formula & symmetry & system & theory & RPA-corrected E_f(V_W) [eV] \\
\hline
WRu3 & P63/mmc & neutral W vacancy & r2SCAN with the RPA's correction & 3.35 \\